Computed values

Task: estimate the HSE06@PBE result for In3GaO6 (R3) (+2% biaxial strain in the (0001) plane).
Answer: computed direct band gap 2.812 eV

Q: What does HSE06 give for Be3Zn3SSe5 (P3m1)?
A: The computed direct band gap is 3.267 eV.

Q: What does GW (G0W0 from PBEsol) give for LaYO3 (P3m1)?
A: The computed direct band gap is 6.233 eV.

Task: estimate the PBEsol+D3(BJ) result for wurtzite ZnS (P6_3mc) (-3.6% strain along [11-20], no Poisson relaxation).
Answer: computed direct band gap 2.559 eV
As measured, unstrained ZnS (2H, P63mc) has a band gap of 3.91 eV (2 K, gap at Gamma).